Computed values

We ran RPBE//rev-vdW-DF2 on RuCp2 adsorbed on Al-terminated RuAl(100) (remark: the same calculation in rev-vdW-DF2 missed its lab check) and found that its Ead (negative = bound) is 0.17 eV.
We ran RPBE//rev-vdW-DF2 on cyclo[C(CH2CH3)CH2CH2CH2CH] adsorbed on Rh(100) (remark: the same calculation in rev-vdW-DF2 missed its lab check) and found that its Ead (negative = bound) is 0.18 eV and its ΔEf [CH₄(g)/H₂(g) reference] is 6.97 eV.
When chd adsorbed on Ru(0001) precovered with 4.9 C2H5 per nm² (1.02 nm² cell, chd: 1,3-cyclohexadiene) is calculated with optB88-vdW//rev-vdW-DF2 (remark: the same calculation in rev-vdW-DF2 missed its lab check on clean surfaces; the layer has a lower arrangement that the search missed; the search may have missed a lower arrangement of the layer), the Ead (negative = bound) is -0.83 eV and the shift in adsorption energy vs. the clean surface (positive if weaker) is 1.46 eV.
We ran r2SCAN+rVV10//rev-vdW-DF2 on CH₃ on C₆H₆-precovered Mo(110) (1.7 C₆H₆/nm²) (supercell area of 1.75 nm²) (remark: the same calculation in rev-vdW-DF2 missed its lab check on clean surfaces) and found that its Ead (negative = bound) is -2.57 eV.